{"formula": "monoclinic Bi₂CoTi₄", "sg": "C2/c", "case": "neutral Bi vacancy (V_Bi), pure-element reservoirs, 28-atom supercell", "xc": "LDA", "remark": "doubtful: it includes the strain energy of another functional's geometry", "formation energy [eV]": 3.4}
{"formula": "Co₅Cr", "case": "thin (100)-oriented layer, ~7 Å slab cut parallel to the {110} planes of the cubic parent structure", "xc": "LDA", "remark": "doubtful", "magnetic moment [μB/atom]": 0.8}
{"formula": "triclinic W₂NCl₈", "sg": "P1̄", "xc": "r2SCAN+rVV10", "density of states within about 0.4 eV of the Fermi level [states/eV per atom]": 0.489}
{"formula": "rutile-type RuO₂", "xc": "PBEsol+DMFT", "largest lasting moment of a d shell in the paramagnet [μB]": 0.680, "largest instantaneous moment of a d shell [μB]": 1.673}
{"formula": "rhombohedral Mo₂Ti₃", "sg": "R3̄m", "xc": "rVV10", "calculated band gap [eV]": 0.0}
{"formula": "hexagonal GaAu₂Mg", "sg": "P6₃/mmc", "case": "(101̄0) face, film 3.8 angstroms in thickness", "xc": "r²SCAN", "work function [eV]": 4.3}
{"formula": "tetragonal SnMgK₂Te₄", "sg": "I4̄2m", "case": "(100) face, film 8.6 angstroms in thickness", "xc": "PBEsol+D3(BJ)", "electron affinity [eV]": 4.1}
{"formula": "LaScAl2", "sg": "Fm-3m", "xc": "SCAN+rVV10", "density of states within about 0.4 eV of the Fermi level [states/eV per atom]": 0.456}
{"formula": "monoclinic GaTl₈", "sg": "C2/m", "xc": "r²SCAN", "volume [Å³/atom]": 29}
{"formula": "monoclinic YClBr₂", "sg": "C2/m", "xc": "LAK", "remark": "doubtful: it includes the strain energy of another functional's geometry", "formation energy [eV/atom]": -2.4}
{"formula": "Pt2CuS4", "sg": "P2/m", "case": "Pd substituting for Cu, 1 in 4", "xc": "r2SCAN+D3(BJ)", "substitution energy [eV]": 0.6}
{"formula": "tetragonal Rh₂IrTi", "sg": "P4/mmm", "xc": "PBEsol", "volume [Å³/atom]": 14}
{"formula": "hexagonal InZn₃Ag₃", "sg": "P6₃/m", "xc": "r²SCAN", "volume [Å³/atom]": 17}
{"formula": "MgCdZn2Te4", "sg": "R3m", "case": "Bi substituting for Te (next to 1 Cd and 3 Zn), 1 in 16", "xc": "vdW-DF-cx", "remark": "doubtful", "net spin moment of the cell [μB]": 0.452, "largest spin moment on one atom [μB]": 0.140}
{"formula": "tetragonal Al₂ZnAg₉", "sg": "P4/mmm", "xc": "PBEsol", "density of states within about 0.4 eV of the Fermi level [states/eV per atom]": 0.291}
{"formula": "tetragonal Zn₂Au₃Ti", "sg": "P4/mmm", "case": "(110) face, film 8.6 angstroms in thickness", "xc": "r²SCAN", "remark": "doubtful", "spin polarisation near the Fermi level [%]": 7.50}
{"formula": "tetragonal TcTl₂FCl₅", "sg": "I4mm", "xc": "PET-MAD-S 1.6 (machine-learned potential)", "highest zone-centre vibration of the computed cell [cm⁻¹]": 527.0}
{"formula": "Y2CN2O2", "sg": "P-3m1", "case": "(11-20) surface, 3.7 Å film", "xc": "HSE06", "mean distance to the nearest neighbour [Å]": 1.723, "distance between the film's outermost nuclei [Å]": 1.983, "shortest distance between two atoms [Å]": 1.225}
{"formula": "hexagonal SnMn₃", "sg": "P6₃/mmc", "case": "Be dopant on a Sn site (Be_Sn), 1/6 substitution", "xc": "PBEsol+DMFT", "largest lasting moment of a d shell in the paramagnet [μB]": 2.031, "largest instantaneous moment of a d shell [μB]": 2.685}
{"formula": "Ni3AgAl4", "sg": "P4/mmm", "case": "(110) surface, 6.1 Å film", "xc": "SevenNet-l3i5 (machine-learned potential)", "surface energy [J/m2]": 1.4}
{"formula": "trigonal Pt₃HfMg₂", "sg": "P3̄m1", "xc": "r2SCAN+D3(BJ)-ATM", "volume [Å³/atom]": 16}
{"formula": "orthorhombic CuLaS₂", "sg": "Pnma", "case": "(100) face, film 21.5 angstroms in thickness", "xc": "HSE06", "surface energy [J/m2]": 0.5}
{"formula": "orthorhombic ReVMo₂Te₈", "sg": "Imm2", "case": "neutral Te vacancy (Vac_Te) (site 2 of 4), pure-element reservoirs, 24-atom supercell", "xc": "SCAN+rVV10", "remark": "doubtful: it includes the strain energy of another functional's geometry", "formation energy [eV]": 1.8}
{"formula": "tetragonal GaAg₃Mg₄", "sg": "P4/mmm", "xc": "HSE06", "remark": "doubtful", "density of states within about 0.4 eV of the Fermi level [states/eV per atom]": 0.246}
{"formula": "monoclinic Sn₂CdI₆", "sg": "C2/m", "xc": "PET-OMAD-S+D3(BJ) (machine-learned potential)", "bulk modulus [GPa]": 20}
{"formula": "Pd5Au", "sg": "C2/m", "case": "(100) surface, 6.8 Å film", "xc": "r²SCAN", "mean distance to the nearest neighbour [Å]": 2.769, "distance between the film's outermost nuclei [Å]": 4.710, "shortest distance between two atoms [Å]": 2.760}
{"formula": "rhombohedral AlInMg₃O₆", "sg": "R3m", "case": "neutral Mg vacancy (V_Mg) (site 3 of 3), supercell size: 33 atoms", "xc": "TASK", "net spin moment of the cell [μB]": 2, "largest spin moment on one atom [μB]": 0.462}
{"formula": "CoAg2Al2", "sg": "R3m", "case": "(11-20) surface, 8.4 Å film", "xc": "PBEsol", "magnetic moment [μB/atom]": 0.2}
{"formula": "tetragonal Al₂W₂MoTa₃", "sg": "I4mm", "xc": "r²SCAN", "transverse speed of sound in a polycrystal [km/s]": 2.490, "elastic Debye temperature [K]": 326.5}
{"formula": "PtV2S6", "sg": "C2/m", "xc": "rVV10", "remark": "without LO-TO splitting", "highest zone-center phonon [cm-1]": 397}
{"formula": "rhombohedral ZnRh₄Zr₂Sc", "sg": "R3̄m", "case": "(112̄0) face, film 4.5 angstroms in thickness", "xc": "PBEsol", "work function [eV]": 4.1}
{"formula": "cubic SnNiIn", "sg": "F4̄3m", "case": "Co dopant on a Ni site (Co_Ni), 1/8 substitution", "xc": "r2SCAN+rVV10", "substitution energy [eV]": 0.8}